Q: What does ωB97X-D3(BJ) give for gaseous In(MeCp)⁻ (doublet, anion of: (methylcyclopentadienyl)indium) (remark: more diffuse functions might bind the anion more; the ion is at best metastable)?
A: The charge on the In atom from Hirshfeld population analysis (HPA) is -0.29 e, the Hirshfeld (stockholder) charge of the MeCp moiety is -0.71 e, the integrated spin density on the In atom (Hirshfeld partitioning) is 0.85 and the Hirshfeld spin population of the methylcyclopentadienyl group is 0.15.

Q: What does ωB97X-D3(BJ) give for gaseous InFBr2⁻ (doublet, anion of: dibromofluoroindium)?
A: The charge on the In atom from Hirshfeld population analysis (HPA) is 0.25 e, the charge on the F atom from Hirshfeld population analysis (HPA) is -0.44 e, the Hirshfeld net atomic charge on each bromine is -0.41 e, the integrated spin density on the In atom (Hirshfeld partitioning) is 0.68, the integrated spin density on the F atom (Hirshfeld partitioning) is 0.07 and the Hirshfeld atomic spin population of each Br is 0.13.

Task: estimate the ωB97X-D3(BJ) result for gaseous In(OMe) (name: methoxoindium).
Answer: charge on the In atom from Hirshfeld population analysis (HPA) 0.37 e and Hirshfeld partial charge on the methoxido ligand -0.37 e

Task: estimate the ωB97X-D3(BJ) result for gaseous InCl2Br (name: bromodichloroindium).
Answer: charge on the In atom from Hirshfeld population analysis (HPA) 0.63 e, Hirshfeld net atomic charge on each chlorine -0.23 e and charge on the Br atom from Hirshfeld population analysis (HPA) -0.17 e

Q: What does ωB97X-D3(BJ) give for gaseous InF3(PMe3) (name: trifluoro(trimethylphosphine)indium)?
A: The charge on the In atom from Hirshfeld population analysis (HPA) is 0.65 e, the Hirshfeld net atomic charge on each fluorine is -0.39 e and the Hirshfeld charge on the trimethylphosphine ligand is 0.51 e.

Task: estimate the ωB97X-D3(BJ) result for gaseous InH(OH)⁻ (singlet, anion of: hydrido(hydroxo)indium).
Answer: charge on the In atom from Hirshfeld population analysis (HPA) -0.22 e, q_Hirshfeld(terminal H on central In) -0.31 e and hydroxo ligand Hirshfeld charge q(OH) -0.47 e

Q: What does ωB97X-D3(BJ) give for gaseous InH(NMe3)⁺ (doublet, cation of: hydrido(trimethylamine)indium)?
A: The charge on the In atom from Hirshfeld population analysis (HPA) is 0.62 e, the q_Hirshfeld(terminal H on central In) is -0.07 e, the Hirshfeld charge on the trimethylamine ligand is 0.45 e, the integrated spin density on the In atom (Hirshfeld partitioning) is 0.69, the Hirshfeld N_α − N_β for the terminal H on the central In is 0.21 and the Hirshfeld spin population on the trimethylamine ligand is 0.1.

Task: estimate the ωB97X-D3(BJ) result for gaseous InMeF⁻ (singlet, anion of: fluoro(methyl)indium).
Answer: charge on the In atom from Hirshfeld population analysis (HPA) -0.08 e, Hirshfeld charge on the CH₃ ligand -0.42 e and charge on the F atom from Hirshfeld population analysis (HPA) -0.50 e